Simulation summary

According to DFT (r2SCAN), lead hafnium niobium oxide (Pb3HfNb2O9) in Cmmm, orthorhombic (under biaxial strain of -1.2% in the (001) plane) (remark: doubtful) has a strain energy of 5.043 meV atom⁻¹.
At the DFT (PBE) level, MgCdS2 in P3m1 (-1% uniaxial strain along [1-100]) (remark: without LO-TO splitting) shows a highest Γ-point phonon frequency of 318 cm⁻¹.